Cu2BeGeTe4 (space group I-4, tetragonal) by AMSET without the carriers' screening of phonons (r2SCAN's bands fitted to HSE06's, with spin-orbit coupling) -> AMSET carrier mobility at an n-type doping level of 10¹⁹ cm⁻³ and T = 300 K 315 cm2/V·s